[r2SCAN meta-GGA] hafnium platinum sulfide (Hf₃PtS₈), ultrathin sheet: valence band maximum below the vacuum level = 6.56 eV
[HSE06 hybrid DFT] copper molybdenum selenide (Cu₂MoSe₄) (space group P4̄2m), ultrathin sheet, 1 layer: theoretical direct gap Eg,dir = 2.127 eV
[r2SCAN+D3(BJ)] K-Cd-Sn compound K₂CdSn (space group Cmcm), neutral cadmium monovacancy, 32-atom cell, from the pure elements: formation enthalpy = 1.44 eV
[HSE06 hybrid DFT] lanthanum gallium germanide (La₃Ga₂Ge₄) (space group C2/m): electronic DOS in a window of about ±0.2 eV centered on the Fermi energy = 0.349 states/eV per atom
[HSE06 hybrid DFT] hafnium tantalum carbide (Hf₂Ta₂C₃) (space group R3m), (112̄0)-oriented surface, 8.0 Å film: work function = 3.34 eV
[r2SCAN meta-GGA] potassium scandium thallium iodide (KScTl₂I₆) (space group R3), neutral interstitial thallium, 30-atom cell: total spin moment per cell = 1 Bohr magnetons, largest on-site spin moment = 0.574 Bohr magnetons
[r2SCAN meta-GGA] calcium platinum nickel germanide (Ca₂Pt₃NiGe₄) (space group P4̄m2): lattice constant a = 4.270 angstrom, unit-cell parameter c = 10.03 angstrom
[PET-OMat-S (machine-learned potential)] SnPtS2Te2 (space group Imm2), (110) surface, 10.8 Å film: surface energy per unit area = 0.39 J/m^2
[HSE06 hybrid DFT] Y-Zr-Bi compound YZrBi (space group I4/mmm) (remark: doubtful: it includes the strain energy of another functional's geometry): formation energy per atom = -0.71 eV per atom
[EAM (force field)] Pt-Ag-Au-Cu compound Pt₆AgAu₃Cu₄ (space group P1): modulus of rigidity (Hill average) = 53.67 GPa, Young's modulus (Voigt–Reuss–Hill average) = 148.3 GPa, Γ-point frequency of the computational cell's topmost phonon branch = 207.2 cm⁻¹, excess enthalpy over a mechanical mixture of C2/m Pt₃Ag₂Cu₂ and C2/m Pt₃Au₂Cu₂ = -4.150 meV atom⁻¹, νH = 0.382, longitudinal wave speed cL in a polycrystal = 3.991 km/s
[r2SCAN meta-GGA] Ca-Mg-Ga compound CaMgGa₂ (space group Fm3̄m), magnesium-site manganese, 1 in 8 (remark: doubtful: the moment doesn't fit the electron count, so bands are partly filled on this k-mesh): total spin moment per cell = 4.084 Bohr magnetons, largest on-site spin moment = 4.124 Bohr magnetons
[r2SCAN+D3(BJ)-ATM] ordered Cd₀.₄Hg₀.₂Zn₀.₄S (space group Cm): average volume per atom = 22.7 Å³/atom
[DFT (PBEsol)] Zn₆Se₅Te (101̄0) surface (space group P31m), 12.1 Å film: valence band maximum below the vacuum level = 5.60 eV
[HSE06 hybrid DFT] rhenium telluride (ReTe₂), neutral tellurium monovacancy (site 3 of 4) in a sheet, 36-atom cell: theoretical maximum gap around the Fermi energy = 1.141 eV, theoretical energy of the lowest unoccupied state relative to the highest occupied state = 1.141 eV
[HSE06 hybrid DFT] Sr₂CuGaO₃S (100) surface (space group P4/nmm), 9.6 Å film (remark: doubtful: it includes the strain energy of another functional's geometry): surface energy per unit area = 0.93 J/m^2
[HSE06 hybrid DFT] indium selenide (InSe), (001)-oriented slab, about 9 Å thick (remark: doubtful): work function = 4.21 eV
[PBEsol+D3] potassium mercury telluride (K₂HgTe₂) (space group C2/m), (001)-oriented surface, 8.4 Å film: valence band maximum below the vacuum level = 4.04 eV
[r2SCAN+SOC] Y5Pd2Ag (space group Fmmm), neutral Ag vacancy, 32-atom cell, from the pure elements (remark: doubtful: it includes the strain energy of another functional's geometry): formation enthalpy = 1.61 eV
[M08-SO] InAl₅Te₃Se₃ (space group Cm): theoretical Eg = 4.17 eV
[HSE12s] Fe-Pt compound FePt₄ (space group I4/m), (100)-oriented surface, 9.2 Å film: theoretical Eg = 0.00 eV
[r2SCAN meta-GGA] Hf-Nb-Al compound Hf₂NbAl (space group P4/mmm), neutral niobium monovacancy, 32-atom cell: electronic DOS in a window of about ±0.4 eV centered on the Fermi energy = 0.916 states/eV per atom
[r2SCAN meta-GGA] Sr-Ca-Ni-Zn compound SrCaNiZn (space group R3m), (112̄0)-oriented surface, 4.2 Å film: surface energy per unit area = 0.66 J/m^2
[r2SCAN meta-GGA] barium palladium oxide (BaPdO₃) (space group C2/m), (100)-oriented surface, 19.5 Å film: valence band maximum below the vacuum level = 4.00 eV
[HSE06 hybrid DFT] SrGe₂P₂ (space group R3̄m), phosphorus-site carbon, 1 in 14 (remark: doubtful: it includes the strain energy of another functional's geometry): substitutional energy = 2.67 eV
[HSE06 hybrid DFT] niobium titanium carbide (NbTi₅C₆) (space group P2/m), neutral carbon monovacancy (site 1 of 4), 24-atom cell: electronic DOS in a window of about ±0.4 eV centered on the Fermi energy = 0.213 states/eV per atom
[DFT (PBEsol)] hafnium zirconium nitride (Hf₂Zr₂N₃) (space group C2/m): minimum optical phonon frequency ω_min at the Γ point (imaginary modes negative) = 128.1 cm⁻¹
[HSE06 hybrid DFT] MnFe4CoNi2 (space group P2/m), neutral Mn-on-Co antisite, 32-atom cell, from the pure elements (remark: doubtful: it includes the strain energy of another functional's geometry): formation enthalpy = 2.29 eV
[r2SCAN meta-GGA] Cu2CdSiS2Se2 (space group Fmm2), (110) surface, 5.5 Å film: theoretical Eg = 1.32 eV
[rVV10] ordered Zr₀.₅Ti₀.₅SSe (space group P2/m): electronic DOS in a window of about ±0.4 eV centered on the Fermi energy = 0.236 states/eV per atom, modulus of rigidity (Hill average) = 23.63 GPa, Young's modulus (Voigt–Reuss–Hill average) = 58.70 GPa, νH = 0.242
[r2SCAN+rVV10] CaCo₂SiP (space group I4mm), cobalt-site rhodium, 1 in 10: electronic DOS in a window of about ±0.4 eV centered on the Fermi energy = 0.541 states/eV per atom
[HSE06 hybrid DFT] Y2RuNi3Ga4 (space group P-4m2), neutral Ga vacancy (site 1 of 3), 30-atom cell, from the pure elements (remark: doubtful: it includes the strain energy of another functional's geometry): formation enthalpy = 1.82 eV
[BLYP+D3] ordered Mg₀.₅Cd₀.₂₅Hg₀.₂₅Se (space group I4̄2m), mercury-site bismuth, 1 in 4 (remark: doubtful: it includes the strain energy of another functional's geometry): substitutional energy = 1.17 eV